With DD-PBE0 on HSE06 geometries, we obtain for the Mg–C complex (MgSi–CO) in quartz (SiO$_{2}$) (space group #154) (spin-1 center in the 0 charge state, symmetry close to C1) (remark: such values missed their lab check; the ground state is unsure; not corrected for spin contamination) a zero-field splitting D (spin-spin part only) of 25657 MHz and a size of the zero-field splitting E (spin-spin part only) of 734 MHz.